Crystal	Symmetry	Functional	Remark	Result
Y2TiPd6	P6/mmm	HISS	doubtful	net magnetic moment μ 0.1 μ_B/atom
hexagonal Zn$_3$Pt$_2$Ce	#191	GGA-PBEsol	doubtful	DOS within ~0.2 eV of E$_F$ 1.409 states/eV per atom